Computed values

| crystal | system | method | remark | result |
|---|---|---|---|---|
| BaTiO3 in the perovskite structure with 4 Sr and 4 Zr substituting for Ba and Ti, respectively, per 8 f.u. | single-domain crystal at 0 K modeled by one zero-stress SQS, strain held fixed, space group P1, pseudocubic lattice constants a ≤ b ≤ c | LDA | the same calculation in r2SCAN+rVV10 missed its lab check; seems to include a switch that may be irreversible; the cell is polar, so this may be a frozen ferroelectric's response | permittivity between fields of ±1 MV/cm (along a) 136; polarization induced by 1 MV/cm (along a, in the stiffer sense) 5.53 μC/cm²; energy density stored at 1 MV/cm (along a, in the stiffer sense) 2.66 J/cm³; polarization induced by 1 MV/cm (along a, in the softer sense) 18.40 μC/cm²; energy density stored at 1 MV/cm (along a, in the softer sense) 4.17 J/cm³ |
| (101) face of alpha-cristobalite SiO2 carrying 4.9 hydroxyls per square nanometre as single silanols | surface O atom (bonded to Si, and to Sb of the adsorbate; 0.4 Å below the adsorbate-free surface's top heavy atom) beside the adsorbed product of the step O-SbI2* + H2O → O-SbI(OH)* + HI (earlier: SbI3 binds at O-H and loses I as HI), surface coverage 0.61 nm⁻² | r2SCAN on r2SCAN+rVV10 geometries | the product may have lower forms | Bader charge of O (ground state) -1.46 e |